{"compound": "dimerized Si(100)-(2×1) with one terminal Si-F bond per dimer atom", "system": "etch step (*Si)2(*SiF)Si• + SF4(g) → (*Si)2(*SiF)SiF + SF3(g) (the dangling bond taking F from SF4), 1.18 nm² supercell", "method": "HSE06-D3(BJ)//r²SCAN+rVV10", "remark": "not checked against measurements; a structure isn't fully relaxed", "energy of the separated products relative to the separated reactants [eV]": -1.54, "desorption energy E_des of the volatile product [eV]": 0.15}